crystal, case, theory, remark, increase in s-electron count within the atomic sphere relative to the same atom without the defect
amorphous InGaZnO4 with a low mass density of 5.53 g cm⁻³, "In atom (with a share of the trapped electrons; neighbours O at 2.07, 2.22, 2.32, 2.58 and 2.60 Å; nearest metal Ga at 2.69 Å; 1.82 Å from the defect) at an O vacancy (charge 0; the missing O was bonded to 2 In and 1 Ga; nearest metals Ga at 1.2 Å, In at 1.8 Å, In at 2.6 Å, Ga at 3.3 Å and Zn at 3.6 Å)", r²SCAN, a learned potential made the glass, 0.14